Calculated properties

formula  symmetry  case  theory  remark  result  measured
Tl2S  P-3m1  -  optB86b-vdW  doubtful: it relaxed to a cell whose proportions differ from the given one's by over 8%; without LO-TO splitting  highest optical phonon frequency at Γ 167 1/cm  -
Ni3Zn2As  R-3m  -  MACE-MPA-0 (machine-learned potential)  -  cell volume per atom 13 Å3/atom  -
Na3H2At  I4/mmm  -1% biaxial strain in the (001) plane  rev-vdW-DF2  -  E_strained − E_unstrained 3.133 meV/atom; avg. in-plane stress (+ = tension) -0.553 GPa  -
TiHfGe2O8  I-4  at 4 GPa  r²SCAN  -  lowest optical-branch frequency at the BZ center (negative for an imaginary mode) 153.1 1/cm; mean electronic dielectric constant ε∞ 5.137; long-wavelength index of refraction (isotropic average) 2.267; refractive index difference ne − no -0.085  -
Cu3Al  P4/mmm  -  rSCAN  -  cell volume per atom 12 Å3/atom  -
rutile tin dioxide  P42/mnm  -  HSE  -  density 6.942 g/cc; average nearest-neighbor distance 2.059 angstrom; lattice parameter along the a axis 4.755 angstrom; c-axis length 3.189 angstrom; closest interatomic contact involving tin 2.059 angstrom  density 6950 kg/m³ (tetragonal, 293 K), a = 4.74 Å
InRuZr2  P4/mmm  -  GGA-PBEsol  -  electronic DOS in a window of about ±0.2 eV centered on the Fermi energy 0.800 states/eV per atom; mean Fermi velocity ⟨vF⟩ 2.676 10⁵ m/s  -
Ga2Rb2SiGe  P-6m2  +3% biaxial strain in the (0001) plane  r²SCAN  without LO-TO splitting  highest optical phonon frequency at Γ 314 1/cm  -
In5N2PAs2  R3m  +2.4% biaxial strain in the (0001) plane  LDA  -  calculated bandgap 0.0 eV  -
LiZrSe2  P-3m1  +1.5% uniaxial strain along [0001]  HSE  -  calculated bandgap 0.0 eV  -
HgO (mercuric oxide)  R3m  -  r²SCAN  -  electronic DOS in a window of about ±0.2 eV centered on the Fermi energy 0.075 states/eV per atom  -
AlSb (aluminum antimonide)  F-43m  +1.5% biaxial strain in the (110) plane  DD-PBE0  -  calculated bandgap 1.5 eV  unstrained AlSb (zincblende, F-43m): band gap 1.62 eV
Ta2Hf2CN2  Imm2  -  r2SCAN+SOC  -  formation energy per atom -1.2 eV/atom  -
Ga5In3As8  R3m  -  GGA-PBEsol  -  cell volume per atom 25 Å3/atom  -
Pt2Ru4MoTa  I4/mmm  -  HSE  -  elastic stiffness constant C33 494.2 GPa; elastic stiffness constant C44 265.6 GPa; Poisson's ratio νH in the Hill approximation 0.239; speed of sound (longitudinal, polycrystalline) 6.225 km/s; aggregate shear-wave velocity VS 3.645 km/s; Debye temperature ΘD from the average sound velocity 495.5 K  -
SnCu10Ge  C2/m  -  PET-MAD-S 1.6 (machine-learned potential)  -  cell volume per atom 13 Å3/atom  -